compound, symmetry, case, theory, remark, result
Nb-Rh-Co compound Nb2RhCo, "P4/mmm, no. 123", -, r2SCAN meta-GGA, -, volume per atom 14.7 A^3/atom
strontium magnesium selenide SrMgSe2, "R-3m, no. 166", "(11-20) facet, 10.3 Å thick layer", TASK, -, ionization energy 4.28 eV
Nb3CN2, P21, "H substituting for N (site 1 of 2), 1 in 8", HSEsol+SOC, -, density of electronic states g(E) within roughly 0.4 eV on either side of the Fermi level 0.269 states/eV per atom
Ba-Ag-Sn compound Ba3Ag2Sn2, "C2/m, no. 12", "(010) facet, 7.4 Å thick layer", AM05, doubtful: it includes the strain energy of another functional's geometry, specific surface energy 0.73 J/m²
Mg4Ni5Sn6, Cm, "neutral Mg vacancy (site 3 of 4), 45-atom cell, from the pure elements", PET-MAD-S 1.6 (machine-learned potential), -, ΔEf 1.94 eV
Hf2PdCu2, P4/mbm, "Ag substituting for Pd, 1 in 6", r2SCAN+rVV10, -, ΔE_sub 1.11 eV
Ti-Nb compound TiNb2, "I4/mmm, no. 139", "(100) facet, 11.4 Å thick layer", HSEsol, -, density of electronic states g(E) within roughly 0.2 eV on either side of the Fermi level 0.960 states/eV per atom
Rh-Pd compound RhPd5, "P4/mmm, no. 123", "(101) facet, 10.6 Å thick layer", OFR2, doubtful: it includes the strain energy of another functional's geometry, specific surface energy 1.98 J/m²
Sr-Mg-Pd-Ga compound SrMgPd2Ga, "I-4m2, no. 119", "neutral Pd_Ga defect, 25-site supercell", r2SCAN meta-GGA, -, density of electronic states g(E) within roughly 0.4 eV on either side of the Fermi level 0.409 states/eV per atom
Al2Ga6NP7, "Pm, no. 6", "neutral Va_Ga defect (site 4 of 6), 32-site supercell", DD-r2SCANH, "doubtful: the moment doesn't fit the electron count, so bands are partly filled on this k-mesh", calculated widest gap in the density of states around EF 0.559 eV; calculated energy separation between the highest filled and lowest empty states 0.000 eV; total magnetic moment per cell 2 μ_B; maximum local spin moment 0.712 μ_B
Mo-Al compound MoAl5, "P6322, no. 182", "Sn_Mo defect, 1 out of 8", r2SCAN meta-GGA, -, density of electronic states g(E) within roughly 0.4 eV on either side of the Fermi level 0.302 states/eV per atom
La4PdPtN4, Cmmm, -, LAK, doubtful: the gap is so narrow that the bands may be inverted, direction-averaged hole mass mh (harmonic mean) 0.278 m_e
HNiOCl, R3m, -, r2SCAN meta-GGA, -, calculated energy gap 2.33 eV
zirconium iron silicide Zr2FeSi2, "P4/mbm, no. 127", "(100) facet, 9.2 Å thick layer", HSE06 hybrid DFT, -, density of electronic states g(E) within roughly 0.2 eV on either side of the Fermi level 0.418 states/eV per atom
ScTa4Fe5, P4/mmm, "(101) surface, 8.9 Å film", HSE06 hybrid DFT, -, magnetic moment 0.70 μB/atom
Sc-Ag-Ga compound Sc2AgGa2, "C2/m, no. 12", "(010) facet, 8.5 Å thick layer", r2SCAN meta-GGA, -, density of electronic states g(E) within roughly 0.2 eV on either side of the Fermi level 0.790 states/eV per atom
PtBi2, Pnnm, "(110) surface, 8.6 Å film", r2SCAN meta-GGA, -, work function 4.26 eV
lead tin telluride PbSn5Te6, "C2/m, no. 12", "(010) facet, 20.1 Å thick layer", PET-OMat-S (machine-learned potential), -, specific surface energy 0.26 J/m²
CrPS3Te, C2/m, -, DFT-LDA, -, effective mass of electrons 0.76 m_e
MnCo4Ni8, C2/m, "(100) surface, 7.8 Å film", HSE06 hybrid DFT, -, density of electronic states g(E) within roughly 0.2 eV on either side of the Fermi level 0.198 states/eV per atom; spin polarization near the Fermi level 8.32 %; maximum local spin moment 3.904 μ_B
ZrNi2Sn, Fm-3m, "(110) surface, 4.4 Å film", SevenNet-l3i5 (machine-learned potential), -, specific surface energy 1.11 J/m²
niobium molybdenum selenide NbMo2Se6, -, "neutral Nb_Mo defect (site 2 of 2) in a sheet, 27-site supercell", BEEF-vdW, "doubtful: the moment doesn't fit the electron count, so bands are partly filled on this k-mesh", total magnetic moment per cell 1.874 μ_B; maximum local spin moment 0.269 μ_B
Ti-Nb-Mo compound Ti4Nb2Mo, "P-1, no. 2", "(001) facet, 12.1 Å thick layer", r2SCAN meta-GGA, -, specific surface energy 2.27 J/m²
VIr3, Pm-3m, -, HSEsol, -, density of electronic states g(E) within roughly 0.4 eV on either side of the Fermi level 0.362 states/eV per atom